Compound  Symmetry  System  Method  Fundamental gap from single-shot GW on top of r²SCAN [eV]  Spin-conserving E_g^dir (G0W0/r²SCAN) [eV]  Splitting between majority- and minority-spin conduction band minima in r²SCAN-based G0W0 [eV]  Spin splitting ΔE_VBM (G₀W₀/r²SCAN) [eV]
LiNiSbO4  Imma  start: r²SCAN  G0W0 from r²SCAN  3.33  3.33  0.00  0.00